Formula & Case & Theory & Largest principal self-force constant with all other atoms frozen [eV/Å²] & Intermediate principal value of the onsite force-constant tensor Φ$_{ii}$ (all other atoms clamped) [eV/Å²] & Smallest eigenvalue of the on-site force-constant matrix with all other atoms held fixed [eV/Å²] \\
\hline
GaAs & B$_{\mathrm{Ga}}$–As$_{\mathrm{Ga}}$, charge +2, Cs symmetry, atom: the defect's B, with 4 As as neighbours & r2SCAN meta-GGA & 10.2 & 9.50 & 7.59 \\